First-principles data

Task: estimate the HSE06 result for Cs2K2OI2 (space group I4/mmm).
Answer: calculated band gap Eg 2.63 eV

Task: estimate the r2SCAN result for Cu2GaBTe4 (space group I-4).
Answer: hole effective mass (harmonic mean over directions) 0.266 m_e and largest normal-mode wavenumber at the simulation cell's Brillouin-zone center 481.1 cm^-1

Task: estimate the HISS+SOC result for GaAlAsSb (space group R3m).
Answer: calculated band gap Eg 0.44 eV

Task: estimate the HSE12 result for Mo3Ir (space group Pm-3n) (-1% uniaxial strain along [111]).
Answer: density of states N(E) averaged over approximately EF ± 0.2 eV 0.693 states/eV per atom, strain-induced change in total energy 1.341 meV per atom and uniaxial tensile stress (negative in compression) -2.743 GPa